With PBE0@PBE, we obtain for AlB3N4 (P-4m2) (-2.25% biaxial strain in the (100) plane, other dimensions held) a calculated smallest direct gap of 5.294 eV.